Calculated properties

optB86b-vdW run on a bilayer of GaSe-type GaInTe2 (Te-Ga-In-Te from the bottom) in AbbA CbbC stacking, sites lettered from the bottom, anions in capitals (remark: not checked against measurements; sensitive to the choice of valence shells) finished: energy vs. the AbbA BaaB stacking = -6.55 meV per unit cell, interlayer separation measured between the facing planes of atoms = 3.240 Å
DFT (LDA) run on AP-stacked bilayer of GaSe-structured AlS with the AbbA CbbC stacking sequence, registry given bottom first, anions in caps (remark: not checked against measurements) finished: energy vs. the AbbA BaaB stacking = 5.11 meV per unit cell, interlayer separation measured between the facing planes of atoms = 3.089 Å, interlayer shear frequency ωS in the rigid-layer model = 18.9 cm-1, rigid-layer breathing mode frequency = 36.5 cm-1
r2SCAN+rVV10 run on a bilayer of GaSe-type In2SSe (S-In-In-Se from the bottom) on InSe with its upper layer shifted 7/12 of the cell's long diagonal from AbbA AccA stacking, sites lettered from the bottom, anions in capitals, strained to a common lattice, AbbA BaaB is at 1/3 (remark: not checked against measurements) finished: energy vs. the AbbA BaaB stacking = 13.42 meV per unit cell, interlayer separation measured between the facing planes of atoms = 3.121 Å, electrostatic potential of the top vacuum region relative to the bottom one = 144.1 mV